Calculated properties

According to r²SCAN on r²SCAN+rVV10 geometries, a C atom (in CO; bonded to O, and to 3 Cu of the surface) of the adsorbed product of the step CCTBA → CO* + C11H10Co2O5* (CCTBA dissociates at its Co-C bond) on uncovered (111) face of copper (coverage 1.14 × 10¹⁴ cm⁻²) (remark: the product may have lower forms) has an atoms-in-molecules (AIM) charge on C in the ground state of 0.71 e, a net Bader charge of the core-ionized carbon atom, core-hole charge included of 0.01 e and an increase in the adsorbate's Bader electron population with the core hole (an overestimate of the charge transfer) of 1.18. According to r²SCAN on r²SCAN+rVV10 geometries, a C atom (in C5H12CuNO; bonded to 3 H and N; 1.3 Å above the adsorbate-free surface's top heavy atom) of the adsorbed product of the step O-H* + Cu(dmap)2 → O-Cu(dmap)* + Hdmap (dmap = 1-dimethylamino-2-propoxo) on (101) surface of α-cristobalite SiO2 with a single-silanol density of 4.9 nm⁻² (coverage 0.61 × 10¹⁴ cm⁻²) (remark: the product may have lower forms) has an atoms-in-molecules (AIM) charge on C in the ground state of 0.33 e, a net Bader charge of the core-ionized carbon atom, core-hole charge included of -0.76 e and an increase in the adsorbate's Bader electron population with the core hole (an overestimate of the charge transfer) of 0.10. At the r²SCAN on r²SCAN+rVV10 geometries level, a C atom (in C3H7AlO; bonded to 3 H and C; one of 2 alike) of the adsorbed product of the step O-H* + O-AlMe(OiPr)* → (O)2Al(OiPr)* + CH4 (earlier: AlMe2(OiPr) monomer binds at O-H and loses Me as CH4) on hydroxylated (0001) surface of hexagonal La2O3 with 10.0 OH groups per nm² (coverage 0.83 × 10¹⁴ cm⁻²) (remark: one of several forms of this termination; the surface is metastable, as it has a lower form; the product may have lower forms; a little less sure, as it converged slowly) shows a net Bader charge of the core-ionized carbon atom, core-hole charge included of -1.07 e and an increase in the adsorbate's Bader electron population with the core hole (an overestimate of the charge transfer) of 0.08. According to r²SCAN on r²SCAN+rVV10 geometries, a C atom (in C5O5W; bonded to O and W; C-O 1.15 Å, C-W 1.97 Å) of the adsorbed product of the step W(CO)6 → W(CO)5* + CO on hydroxylated monoclinic HfO2(-111), with 2.3 terminal OH and 2.3 bridging OH per nm² (coverage 0.76 per nm²) (remark: the product may have lower forms) has an atoms-in-molecules (AIM) charge on C in the ground state of 0.81 e, a net Bader charge of the core-ionized carbon atom, core-hole charge included of 0.23 e and an increase in the adsorbate's Bader electron population with the core hole (an overestimate of the charge transfer) of 0.16. According to r²SCAN on r²SCAN+rVV10 geometries, a C atom (bonded to 2 H, C and Zn; C-C 1.53 Å, C-Zn 1.99 Å) of intact adsorbed ZnEt2 on beta-Si3N4 (10-10) (clean surface) (coverage 0.76 × 10¹⁴ cm⁻²) (remark: at best metastable, as a reacted form is lower) has an atoms-in-molecules (AIM) charge on C in the ground state of -0.23 e, a net Bader charge of the core-ionized carbon atom, core-hole charge included of -1.13 e and an increase in the adsorbate's Bader electron population with the core hole (an overestimate of the charge transfer) of 0.20. According to r²SCAN on r²SCAN+rVV10 geometries, a C atom (in C2H7O3Sn; bonded to 3 H and O; one of 2 alike) of the adsorbed product of the step O-Sn(OMe)3* + H2O → O-Sn(OH)(OMe)2* + MeOH (earlier: Sn(OMe)4 monomer binds at O-H and loses OMe as MeOH) on hydroxylated wurtzite ZnO(0001) with a bridging OH density of 5.6 × 10¹⁴ cm⁻² (coverage 0.92 × 10¹⁴ cm⁻²) (remark: the slab has an unscreened polarization field; the product may have lower forms) has an atoms-in-molecules (AIM) charge on C in the ground state of 0.58 e, a net Bader charge of the core-ionized carbon atom, core-hole charge included of -0.55 e, an increase in the adsorbate's Bader electron population with the core hole (an overestimate of the charge transfer) of 0.16 and a peak-to-peak variation of the initial-state carbon 1s shift among like atoms of 0.22 eV. According to r²SCAN on r²SCAN+rVV10 geometries, a C atom (in a molecule with no bond to the surface; bonded to H, 2 C and Hf; one of 5 alike) of intact adsorbed HfCp(NMe2)3 on Si(100)(2×1) with 0.5 ML OH and 0.5 ML H paired on each dimer, with OH confined to one side of the row (coverage 0.85 × 10¹⁴ cm⁻²) (remark: the surface is metastable, as it has a lower form) has an atoms-in-molecules (AIM) charge on C in the ground state of -0.02 e, a net Bader charge of the core-ionized carbon atom, core-hole charge included of -1.27 e, an increase in the adsorbate's Bader electron population with the core hole (an overestimate of the charge transfer) of 0.07 and a peak-to-peak variation of the initial-state carbon 1s shift among like atoms of 0.18 eV. According to r²SCAN on r²SCAN+rVV10 geometries, a C atom (bonded to 2 H, O and C) of intact adsorbed EtOH on bare Pd(111) (coverage 0.95 per nm²) has an atoms-in-molecules (AIM) charge on C in the ground state of 0.48 e, a net Bader charge of the core-ionized carbon atom, core-hole charge included of -0.61 e and an increase in the adsorbate's Bader electron population with the core hole (an overestimate of the charge transfer) of 0.35. According to r²SCAN on r²SCAN+rVV10 geometries, a C atom (in C8H17Cu2N2; bonded to 2 N and C) of the adsorbed product of the step O-H* + [Cu(iPr-amd)]2 → O-Cu2(iPr-amd)* + HiPr-amd (iPr-amd = N,N'-diisopropylacetamidinato) on surface-hydroxylated (0001) α-Al2O3 (areal density of bridging OH = 15.3 nm⁻²) (coverage 0.73 × 10¹⁴ cm⁻²) (remark: the product may have lower forms) has an atoms-in-molecules (AIM) charge on C in the ground state of 1.21 e. According to r²SCAN on r²SCAN+rVV10 geometries, a C atom (in C6H14N; bonded to H, N and 2 C; one of 2 alike) of the adsorbed product of the step SiH3(NiPr2) → SiH3* + NiPr2* on bare GaAs(110) (coverage 0.74 per nm²) (remark: the product may have lower forms) has an atoms-in-molecules (AIM) charge on C in the ground state of 0.40 e, a net Bader charge of the core-ionized carbon atom, core-hole charge included of -0.70 e and an increase in the adsorbate's Bader electron population with the core hole (an overestimate of the charge transfer) of 0.22. At the r²SCAN on r²SCAN+rVV10 geometries level, a C atom (bonded to 3 H and Ga; one of 2 alike) of intact adsorbed GaMe3 on bare monoclinic ZrO2(-111) (coverage 0.75 per nm²) shows an atoms-in-molecules (AIM) charge on C in the ground state of -0.46 e, a net Bader charge of the core-ionized carbon atom, core-hole charge included of -1.25 e, an increase in the adsorbate's Bader electron population with the core hole (an overestimate of the charge transfer) of 0.15 and a peak-to-peak variation of the initial-state carbon 1s shift among like atoms of 0.10 eV. At the r²SCAN on r²SCAN+rVV10 geometries level, a C atom (bonded to 3 H and Al; one of 2 alike) of intact adsorbed AlMe2(OiPr) on (0001) surface of 4H-SiC with every top-layer Si atom terminated by a single OH (coverage 1.02 × 10¹⁴ cm⁻²) (remark: an idealized termination) shows an atoms-in-molecules (AIM) charge on C in the ground state of -0.71 e, a net Bader charge of the core-ionized carbon atom, core-hole charge included of -1.36 e, an increase in the adsorbate's Bader electron population with the core hole (an overestimate of the charge transfer) of 0.08 and a peak-to-peak variation of the initial-state carbon 1s shift among like atoms of 0.07 eV. At the r²SCAN on r²SCAN+rVV10 geometries level, a C atom (bonded to 3 F and C; one of 2 alike) of intact adsorbed hexafluoroacetylacetone (enol) on bare Ge(100) slab with p(2×2) dimer buckling (coverage 0.78 × 10¹⁴ cm⁻²) (remark: less sure, as electrons probably drifted into a level that the hole pulls down) shows a net Bader charge of the core-ionized carbon atom, core-hole charge included of 0.83 e and an increase in the adsorbate's Bader electron population with the core hole (an overestimate of the charge transfer) of 0.27. At the r²SCAN on r²SCAN+rVV10 geometries level, a C atom (bonded to H, 2 C and Pt, and to W of the surface) of intact adsorbed Pt(MeCp)Me3 on uncovered (110) face of tungsten (coverage 0.88 × 10¹⁴ cm⁻²) (remark: partly dissociated, with a bond stretched by over 18%; at best metastable, as a reacted form is lower) shows an atoms-in-molecules (AIM) charge on C in the ground state of -0.27 e, a net Bader charge of the core-ionized carbon atom, core-hole charge included of -1.06 e and an increase in the adsorbate's Bader electron population with the core hole (an overestimate of the charge transfer) of 0.83.